HSE06 predicts that cubic Ba2MnNbO6 (barium manganese niobium oxide) [Fm-3m] (spins antiparallel between neighbouring (001) planes) has a net moment of 0.00 μB/atom.
r2SCAN predicts that cubic Mn2CoGe (manganese cobalt germanide) [F-43m] has a density of states within about 0.2 eV of the Fermi level of 0.432 states/eV per atom, a mean Fermi velocity of 4.341 10⁵ m/s, a spin polarisation near the Fermi level of -15.18 % and a largest spin moment on one atom of 3.798 μB.
optPBE-vdW gives trigonal BaZnBiH (barium zinc bismuth hydride) [P3m1] (remark: without LO-TO splitting) a top optical phonon of 1132 cm-1.
AK13 gives orthorhombic perovskite barium titanium oxide a mean electronic relative permittivity of 5.280 and a long-wavelength refractive index (mean over directions) of 2.298. In experiments on it, the refractive index is 2.395 (orthorhombic, at 589 nm, least principal value). In experiments on BaTiO3 (P4mm), the electronic permittivity is 5.8 (from n squared).
PET-OMat-S (machine-learned potential) predicts that trigonal PbHg2SSe2 [P3m1] has an energy of formation of -0.18 eV/atom.
HSE06+D3 predicts that monoclinic SbSe2 [C2/m] (+2% (001) biaxial strain) (remark: doubtful: the result may have an error that comes from the set-up or the analysis) has a longest distance from Se to its first shell of neighbours of 2.893 Å.
HSE06 predicts that monoclinic ZnCdHg4S2Se4 [Cm] (+4.5% biaxial strain parallel to (100), zero out-of-plane strain) has a computed smallest direct gap of 0.413 eV.
MS-PBEl predicts that hexagonal GdTiO3 (gadolinium titanium oxide) [P63/mmc] has a density of states within about 0.2 eV of the Fermi level of 0.505 states/eV per atom, a spin polarisation near the Fermi level of -46.26 % and a largest spin moment on one atom of 6.787 μB.
SevenNet-0 (machine-learned potential) predicts that TaW4Mo4 [I4/mmm] has a shear modulus (Hill average) of 29.77 GPa, a Young's modulus (Hill average) of 86.00 GPa, an elastic constant C11 of 309.6 GPa, an elastic constant C12 of 224.2 GPa, an elastic constant C13 of 230.5 GPa and an elastic constant C33 of 333.4 GPa.
MACE-MPA-0 (machine-learned potential) gives Pb2Ge3C [P3m1] a volume of 24.8 Å³/atom.
LDA predicts that trigonal intermetallic HfZr2Mn3 [P-3m1] (non-spin-polarized) (remark: doubtful: the average over energy may be far from the value at the Fermi level itself, and can even change the other way) has a density of states within about 0.4 eV of the Fermi level of 1.500 states/eV per atom.
r2SCAN gives monoclinic Ag3LaGa2O6 (silver lanthanum gallium oxide) [C2/m] (+2% [100] uniaxial strain, lateral dimensions fixed) an energy relative to the unstrained cell of 3.177 meV/atom and a uniaxial stress, positive in tension of 3.565 GPa.
PBEsol predicts that BaAl2TiO6 [R-3] has a bulk modulus of 118 GPa.
r2SCAN gives rhombohedral In3Al5As3Sb5 [R3m] a density of 4.700 g/cm³, a mean distance to the nearest neighbour of 2.609 Å, a lattice constant a of 4.341 Å, a lattice constant c of 85.27 Å and a mean distance from the In site to its 4 nearest neighbours of 2.727 Å.
MACE-MPA-0 (machine-learned potential) predicts that trigonal intermetallic Fe3Pt2 [P-3m1] (remark: without LO-TO splitting) has a top optical phonon of 234 cm-1.
PBEsol predicts that monoclinic Mg2SnCdTe4 (magnesium tin cadmium telluride) [C2/m] (remark: without LO-TO splitting) has a top optical phonon of 210 cm-1.
GW (G₀W₀@r²SCAN) predicts that rhombohedral CoSnCl6 (cobalt tin chloride) [R-3] has a computed band gap of 2.64 eV.
PBEsol+SOC gives tetragonal SrPt2SiGe [I4mm] a computed band gap of 0.00 eV.
LDA predicts that monoclinic Cs4Pb4I3Cl9 [Pm] (+2% (100) biaxial strain) has a computed smallest direct gap of 2.465 eV.
r2SCAN predicts that orthorhombic intermetallic Mo4Ru3Al [Pmmm] has a volume of 14.9 Å³/atom.
r2SCAN gives TlCuO [P21/m] (remark: doubtful) an energy of formation of -0.52 eV/atom.
PBEsol gives Li2Tl2SiS6 [Cc] a transverse speed of sound in a polycrystal of 1.869 km/s and an elastic Debye temperature of 220.3 K.
HSE06 predicts that orthorhombic Ba3SrO4 (barium strontium oxide) [Amm2] has a volume of 25.9 Å³/atom.
SevenNet-l3i5 (machine-learned potential) predicts that trigonal V2IrNi2Si4 (vanadium iridium nickel silicide) [P3m1] (under uniaxial strain of -2% in the [0001] direction) has a volume of 14.2 Å³/atom.